DFT results

r²SCAN+rVV10 predicts that Lu2RuCF2 [Immm, No. 71] has a states at Fermi level of 0.205 per eV per atom. r²SCAN gives Li2V8Au3H7 [I-4m2, No. 119] a states at Fermi level of 0.25 per eV per atom. r²SCAN+rVV10 predicts that Pd2Hg [Immm] has a states at Fermi level of 0.36 per eV per atom. r²SCAN gives YCuSi [P-6m2, No. 187] a states at Fermi level of 0.504 per eV per atom. r²SCAN predicts that RhPdH4 [P4/mmm, No. 123] has a states at Fermi level of 0.20 per eV per atom. r²SCAN gives Na2AgSn [R3m, No. 160] a states at Fermi level of 0.461 per eV per atom. r²SCAN gives BaPdO2 [P4/mmm, No. 123] a states at Fermi level of 0.38 per eV per atom. r²SCAN gives Th3Si4 [P-4m2, No. 115] a states at Fermi level of 0.71 per eV per atom.